compound & space group & method & bulk modulus [GPa] \\
\hline
Zn$_3$CdAs$_8$ & P$\bar{3}$m1 & PBEsol & 68 \\